[rev-vdW-DF2] ordered GaTe0.5Se0.5 (No. 186): average electron effective mass = 0.09 m0
[LDA+U] HfGeO4 (Cm): average electron effective mass = 0.51 m0